DFT results

With DFT-r2SCAN, we obtain for Mg4P6N12Te in I-43m (remark: signs depend on the cell's orientation) a nonlinear optical coefficient d14 of 2.83 pm/V. Calculations on the potassium manganese sulfide K6MnS4 in P63mc, #186 with r2SCAN+rVV10 yield a ferroelectric switching barrier (upper bound) of 71.1 meV atom⁻¹, a polar well depth ΔE per atom (upper bound) of 71.1 meV atom⁻¹ and a total-energy difference E(nonpolar reference) − E(polar) of 71.1 meV atom⁻¹. Calculations on Bi2O2S in P-3m1, #164 with HSE06 with spin–orbit coupling yield an intrinsic thermopower at 900 K of -414 μV K⁻¹. Calculations on holes in strontium tin oxide Sr2SnO4 in P42/ncm, #138 with r2SCAN with spin–orbit coupling (remark: The holes are so heavy that they may hop rather than move in bands, which the calculation assumes) yield a thermoelectric power (TEP) at 600 K with doping of 1e+18 per cubic centimetre of 818 μV K⁻¹, a thermoelectric power (TEP) at 600 K with doping of 1e+19 per cubic centimetre of 620 μV K⁻¹, a thermoelectric power (TEP) at 600 K with doping of 1e+20 per cubic centimetre of 422 μV K⁻¹ and a thermoelectric power (TEP) at 600 K with doping of 1e+21 per cubic centimetre of 227 μV K⁻¹. Calculations on electrons in the conduction band of InZr2C MAX phase with HSE06 with spin–orbit coupling yield a thermoelectric power (TEP) at 300 K with doping of 1e+18 per cubic centimetre of -1 μV K⁻¹, a thermoelectric power (TEP) at 300 K with doping of 1e+19 per cubic centimetre of -1 μV K⁻¹, a thermoelectric power (TEP) at 300 K with doping of 1e+20 per cubic centimetre of -1 μV K⁻¹ and a thermoelectric power (TEP) at 300 K with doping of 1e+21 per cubic centimetre of 1 μV K⁻¹. Calculations on holes in Ruddlesden–Popper Ti2Nd2O5S2 with r2SCAN with spin–orbit coupling (remark: The undoped crystal's own electrons and holes change the coefficient by 10 μV/K or more up to 10¹⁸ per cm³ at 900 K, and the second set's often at heavier doping and lower temperature too. Those values hang on the gap, and on giving electrons and holes the same relaxation time. r2SCAN usually makes a gap too narrow. In the DFT code and without spin-orbit coupling, HSE06 gives these bands a gap of 2.02 eV) yield a thermoelectric power (TEP) at 300 K with doping of 1e+18 per cubic centimetre of 483 μV K⁻¹, a thermoelectric power (TEP) at 300 K with doping of 1e+19 per cubic centimetre of 285 μV K⁻¹, a thermoelectric power (TEP) at 300 K with doping of 1e+20 per cubic centimetre of 104 μV K⁻¹ and a thermoelectric power (TEP) at 300 K with doping of 1e+21 per cubic centimetre of 40 μV K⁻¹. With HSE06 with spin–orbit coupling, we obtain for Ca4GeP4 in P42/nmc, #137 a ratio of a-axis electrical conductivity to relaxation time at 600 K without doping of 0.0029 ×10¹⁸ per Ω m s, a ratio of a-axis electrical conductivity to relaxation time at 900 K without doping of 0.069 ×10¹⁸ per Ω m s, an undoped electrical conductivity over relaxation time along the c axis at 600 K of 0.0014 ×10¹⁸ per Ω m s and an undoped electrical conductivity over relaxation time along the c axis at 900 K of 0.035 ×10¹⁸ per Ω m s. Calculations on TeSe2 in P21, #4 with r2SCAN and r2SCAN+rVV10 (remark: signs depend on the cell's orientation) yield a linear electro-optic coefficient r22 of 29.7 pm/V, a linear electro-optic coefficient r32 of -6.67 pm/V, a linear electro-optic coefficient r12 of 6.41 pm/V, a linear electro-optic coefficient r52 of 6.38 pm/V, a linear electro-optic coefficient r61 of 4.98 pm/V and a linear electro-optic coefficient r41 of 4.21 pm/V. Calculations on Bi2CuPtO6 in P21/c with DFT-r2SCAN yield a phonon free energy at 50 K of 56 meV atom⁻¹, a phonon free energy at 100 K of 54 meV atom⁻¹, a phonon free energy at 200 K of 41 meV atom⁻¹, a phonon free energy at 298 K of 20 meV atom⁻¹, a phonon free energy at 600 K of -81 meV atom⁻¹ and a phonon free energy at 1000 K of -272 meV atom⁻¹. Calculations on Ni4B3 in C2/c with DFT-PBEsol yield an intraband plasma frequency Ωp of 2.9 eV, a ⟨v_F²⟩^(1/2) of 0.25 ×10⁶ m/s, a DOS at EF summed over both spin channels of 0.44 per eV per atom, a λep of 0.31, a transport e-ph coupling strength (λtr) of 0.30 and a phonon energy ħω where cumulative λtr(ω) reaches λtr/2 of 25 meV. Calculations on the cobalt nickel silicide CoNi3Si4 in P21/m, #11 with DFT-r2SCAN yield a Co–Si nearest-neighbor distance of 2.23 Å and a Ni–Si nearest-neighbor distance of 2.26 Å. With HSE06 with spin–orbit coupling, we obtain for electrons in the conduction band of chalcostibite CuSbS2 a thermoelectric power (TEP) at 300 K with doping of 1e+18 per cubic centimetre of -617 μV K⁻¹, a thermoelectric power (TEP) at 300 K with doping of 1e+19 per cubic centimetre of -419 μV K⁻¹, a thermoelectric power (TEP) at 300 K with doping of 1e+20 per cubic centimetre of -228 μV K⁻¹ and a thermoelectric power (TEP) at 300 K with doping of 1e+21 per cubic centimetre of -74 μV K⁻¹.